Relaxed structures from a DFT study of the etch step (*Ge)(*Si)GeCl2 + HCl(g) → (*Ge)GeCl3 + *SiH (HCl breaking the Ge-Si back bond; once the site has reacted with 1 HCl) on Si0.5Ge0.5(100)-(2×1), with one Cl on each dimer atom

They can include metastable forms, forms that only their symmetry keeps from distorting, and reference structures, such as a clean host or a free molecule. Many lattices were held, and may come from another functional. Learned potentials proposed many of the starting structures, and made any amorphous part.

A slab (10 Cl, 28 Ge, 18 H and 28 Si atoms), relaxed in r2SCAN+rVV10 with the first 32 atoms held:
84
Lattice="11.0667 0 0 0 11.0667 0 0 0 27.5" pbc="T T F"
H 3.596 0.844 6.008
H 9.13 0.837 6.005
H 4.705 1.918 6.013
H 10.255 1.961 6.027
H 0.814 3.578 6.035
H 6.37 3.603 6.013
H 1.926 4.693 6.019
H 7.489 4.716 6.039
H 9.122 6.337 6.039
H 3.593 6.367 6
H 4.722 7.495 6.027
H 10.248 7.492 6.04
H 0.82 9.111 6.042
H 6.348 9.117 6.04
H 1.931 10.231 6.012
H 7.464 10.232 6.009
Ge 2.767 0 6.954
Ge 8.3 0 6.954
Si 0 2.767 6.954
Ge 5.533 2.767 6.954
Ge 2.767 5.533 6.954
Si 8.3 5.533 6.954
Si 0 8.3 6.954
Si 5.533 8.3 6.954
Si 1.383 1.383 8.337
Ge 6.917 1.383 8.337
Si 4.15 4.15 8.337
Ge 9.683 4.15 8.337
Si 1.383 6.917 8.337
Si 6.917 6.917 8.337
Ge 4.15 9.683 8.337
Ge 9.683 9.683 8.337
Si 2.732 2.8 9.664
Si 0.055 5.526 9.697
Ge 5.533 5.536 9.727
Ge 2.755 8.279 9.749
Si 8.269 8.285 9.679
Si 5.531 11.046 9.71
Ge 0 0.044 9.76
Ge 8.324 2.75 9.782
Ge 4.1 1.373 11.011
Ge 9.681 6.905 11.016
Si 1.398 4.152 11.096
Si 6.934 4.168 11.076
Ge 6.87 9.622 11.123
Si 1.396 9.703 11.072
Si 9.71 1.405 11.211
Ge 4.158 6.918 11.237
Ge 5.521 2.781 12.384
Si 8.281 5.547 12.387
Ge -0.001 8.349 12.421
Si 2.733 11.052 12.413
Si 0.055 2.815 12.499
Ge 8.277 11.033 12.535
Ge 2.747 5.478 12.643
Si 5.543 8.282 12.668
Si 1.416 1.39 13.785
Ge 9.693 4.23 13.829
Ge 6.82 1.367 13.884
Si 6.969 6.796 13.904
Si 9.664 9.64 13.859
Si 4.112 9.785 13.861
Ge 4.263 4.096 14.016
Ge 1.276 6.946 13.971
H 1.255 9.842 15.017
Si 0.188 10.887 14.993
Ge 3.261 2.179 15.144
Ge 7.866 3.202 15.056
Ge 8.793 7.781 15.119
Si 5.016 0.444 15.154
Si 6.186 4.959 15.196
Si 10.524 6.025 15.191
Ge 2.735 8.412 15.292
Cl 4.262 7.019 16.042
Cl 10.778 0.334 16.893
Cl 8.416 2.651 17.075
Cl 10.986 5.504 17.108
Cl 8.227 8.34 17.131
Cl 5.506 10.953 17.053
Cl 2.689 2.66 17.175
Cl 6.16 5.102 17.248
Cl 2.165 9.046 17.286
H 4.98 7.878 18.312
Cl 5.381 8.174 19.495

A slab (10 Cl, 28 Ge, 18 H and 28 Si atoms), relaxed in r2SCAN+rVV10 with the first 32 atoms held:
84
Lattice="11.0667 0 0 0 11.0667 0 0 0 27.5" pbc="T T F"
H 3.596 0.844 6.008
H 9.13 0.837 6.005
H 4.705 1.918 6.013
H 10.255 1.961 6.027
H 0.814 3.578 6.035
H 6.37 3.603 6.013
H 1.926 4.693 6.019
H 7.489 4.716 6.039
H 9.122 6.337 6.039
H 3.593 6.367 6
H 4.722 7.495 6.027
H 10.248 7.492 6.04
H 0.82 9.111 6.042
H 6.348 9.117 6.04
H 1.931 10.231 6.012
H 7.464 10.232 6.009
Ge 2.767 0 6.954
Ge 8.3 0 6.954
Si 0 2.767 6.954
Ge 5.533 2.767 6.954
Ge 2.767 5.533 6.954
Si 8.3 5.533 6.954
Si 0 8.3 6.954
Si 5.533 8.3 6.954
Si 1.383 1.383 8.337
Ge 6.917 1.383 8.337
Si 4.15 4.15 8.337
Ge 9.683 4.15 8.337
Si 1.383 6.917 8.337
Si 6.917 6.917 8.337
Ge 4.15 9.683 8.337
Ge 9.683 9.683 8.337
Si 2.719 2.819 9.656
Si 0.054 5.526 9.708
Ge 5.518 5.536 9.717
Ge 2.751 8.271 9.743
Si 8.297 8.279 9.69
Si 5.545 11.052 9.709
Ge 0.003 0.029 9.763
Ge 8.32 2.749 9.783
Ge 4.113 1.415 10.972
Si 1.373 4.142 11.118
Si 6.917 4.177 11.059
Ge 9.716 6.909 11.067
Ge 6.921 9.645 11.114
Si 1.416 9.696 11.08
Si 9.717 1.401 11.202
Ge 4.136 6.902 11.234
Si 2.769 0.023 12.344
Ge 5.5 2.812 12.385
Si 8.252 5.544 12.372
Si 0.034 2.785 12.527
Ge 0.065 8.351 12.508
Si 5.556 8.297 12.576
Ge 8.33 11.043 12.569
Ge 2.72 5.458 12.675
Si 4.116 9.752 13.732
Si 1.419 1.331 13.777
Ge 9.579 4.159 13.82
Si 6.932 6.84 13.844
Ge 6.783 1.357 13.85
Si 9.739 9.66 13.921
Ge 4.207 4.083 14.06
Ge 1.228 6.831 14.097
H 3.049 8.907 14.314
Si 5.007 0.375 15.091
Ge 3.264 2.087 15.133
Ge 7.717 3.215 15.097
Ge 8.741 7.811 15.086
Si 0.273 10.861 15.122
Si 6.101 5.058 15.161
Si 10.33 5.943 15.19
H 1.352 9.916 15.504
Ge 2.295 7.327 16.287
Cl 4.195 8.252 16.698
Cl 10.551 0.634 16.802
Cl 5.654 0.033 16.997
Cl 2.599 5.305 16.963
Cl 10.348 5.3 17.126
Cl 8.179 8.394 17.096
Cl 2.72 2.147 17.235
Cl 8.037 2.726 17.181
Cl 5.984 5.469 17.154
Cl 0.942 8.257 17.68

A slab (10 Cl, 28 Ge, 18 H and 28 Si atoms), relaxed in r2SCAN+rVV10 with the first 32 atoms held:
84
Lattice="11.0667 0 0 0 11.0667 0 0 0 27.5" pbc="T T F"
H 3.596 0.844 6.008
H 9.13 0.837 6.006
H 4.704 1.918 6.013
H 10.255 1.961 6.027
H 0.814 3.578 6.035
H 6.37 3.603 6.013
H 1.926 4.693 6.019
H 7.489 4.716 6.039
H 9.122 6.337 6.039
H 3.593 6.368 6
H 4.722 7.494 6.027
H 10.248 7.492 6.04
H 0.82 9.111 6.042
H 6.348 9.117 6.04
H 1.931 10.231 6.012
H 7.464 10.232 6.009
Ge 2.767 0 6.954
Ge 8.3 0 6.954
Si 0 2.767 6.954
Ge 5.533 2.767 6.954
Ge 2.767 5.533 6.954
Si 8.3 5.533 6.954
Si 0 8.3 6.954
Si 5.533 8.3 6.954
Si 1.383 1.383 8.337
Ge 6.917 1.383 8.337
Si 4.15 4.15 8.337
Ge 9.683 4.15 8.337
Si 1.383 6.917 8.337
Si 6.917 6.917 8.337
Ge 4.15 9.683 8.337
Ge 9.683 9.683 8.337
Si 2.72 2.818 9.655
Si 0.054 5.526 9.709
Ge 5.517 5.537 9.717
Ge 2.75 8.271 9.743
Si 8.298 8.277 9.691
Si 5.545 11.052 9.709
Ge 0.003 0.029 9.763
Ge 8.32 2.75 9.784
Ge 4.113 1.415 10.972
Si 1.374 4.141 11.118
Si 6.918 4.179 11.058
Ge 9.717 6.909 11.07
Ge 6.922 9.642 11.114
Si 1.417 9.697 11.081
Si 9.717 1.401 11.202
Ge 4.135 6.902 11.234
Si 2.772 0.023 12.346
Ge 5.502 2.814 12.383
Si 8.253 5.542 12.376
Si 0.035 2.783 12.527
Ge 0.067 8.352 12.51
Si 5.557 8.295 12.577
Ge 8.332 11.04 12.567
Ge 2.721 5.456 12.675
Si 4.117 9.751 13.734
Si 1.419 1.329 13.779
Ge 6.783 1.354 13.845
Ge 9.584 4.156 13.823
Si 6.931 6.836 13.849
Si 9.738 9.659 13.924
Ge 4.209 4.081 14.061
Ge 1.228 6.828 14.096
H 3.048 8.908 14.312
Si 5.008 0.376 15.091
Ge 3.264 2.087 15.135
Ge 7.72 3.209 15.095
Ge 8.74 7.81 15.089
Si 0.277 10.856 15.123
Si 6.104 5.051 15.164
Si 10.331 5.942 15.194
H 1.357 9.908 15.493
Ge 2.298 7.331 16.28
Cl 4.203 8.248 16.691
Cl 10.569 0.619 16.813
Cl 5.656 0.038 16.997
Cl 2.599 5.307 16.956
Cl 10.343 5.302 17.131
Cl 8.179 8.395 17.099
Cl 2.727 2.152 17.238
Cl 8.049 2.716 17.176
Cl 5.985 5.454 17.159
Cl 0.951 8.259 17.678
